{"formula": "TiPt2S5Se", "sg": "Cm", "case": "+0.75% uniaxial strain along [100]", "xc": "r2SCAN+D3(BJ)", "volume [Å³/atom]": 19.5}
{"formula": "ZrNb2ReS8", "sg": "P3m1", "xc": "rev-vdW-DF2", "volume [Å³/atom]": 19.6}
{"formula": "ordered Si0.5Sn0.5", "sg": "Pm-3m", "xc": "DFT-PBEsol", "density of states within about 0.2 eV of the Fermi level [states/eV per atom]": 0.534, "mean Fermi velocity [10⁵ m/s]": 13.65, "energy relative to the P3m1 structure [meV/atom]": 235.7}
{"formula": "Al5AsSe4", "sg": "Immm", "xc": "AM05", "density of states within about 0.2 eV of the Fermi level [states/eV per atom]": 0.313}
{"formula": "Ni3O8", "sg": "R-3", "xc": "DFT (r2SCAN)", "lattice constant a [Å]": 6.613, "lattice constant c [Å]": 7.953, "density [g/cm³]": 5.029, "mean distance to the nearest neighbour [Å]": 1.573}
{"formula": "PdO2F", "sg": "C2221", "case": "+3% equibiaxial strain in (010)", "xc": "DFT-PBEsol", "volume [Å³/atom]": 12.0}
{"formula": "MgAg2SiS2TeSe", "sg": "Cc", "xc": "PET-OMat-S (machine-learned potential)", "remark": "without LO-TO splitting", "highest zone-center phonon [cm-1]": 562}
{"formula": "Zr2NbS3Te3", "sg": "P3m1", "xc": "r2SCAN+D3(BJ)", "density of states within about 0.2 eV of the Fermi level [states/eV per atom]": 0.526}